DFT results

We ran LDA on SrSn2Ge2 (P-3m1) and found that its DOS near E_F (about ±0.2 eV) is 0.273 states/eV per atom.
We ran r2SCAN+SOC on the (010) face of ZrPt4Pd (Cmcm) (thickness t = 17.8 Å) and found that its DOS near E_F (about ±0.2 eV) is 0.697 states/eV per atom.
When the (001) face of Au8In2Ge (Immm) (thickness t = 11.8 Å) is calculated with TM (remark: doubtful), the DOS near E_F (about ±0.2 eV) is 0.389 states/eV per atom.
We ran MS2 on Hf2Ni (I4/mcm) and found that its DOS near E_F (about ±0.2 eV) is 1.003 states/eV per atom.